compound; case; method; remark; result
Hf in place of one Co atom 1.9 Å below the Co/Si-terminated CoSi2(110) surface; Hf relaxes off the site; r²SCAN+rVV10 on rescaled rev-vdW-DF2 geometries; "the same calculation in rev-vdW-DF2 missed its lab check on pure metals; a host atom moved far off its site; metastable, as the impurity lies lower away from the site"; "incorporation energy of Hf in place of Co with respect to crystalline Hf and ferromagnetic crystalline Co 1.02 eV; ΔE_seg (this site minus the equivalent site at 3.8 Å depth) -1.22 eV"
Cu in place of one Ru atom in the top plane of the Ru(10-11) surface; -; rev-vdW-DF2; this method missed its lab check on pure metals; "energy to replace one ruthenium atom with copper using the elemental solids as reservoirs -0.17 eV; ΔE_seg (this site minus the equivalent site at 4.4 Å depth) -1.06 eV"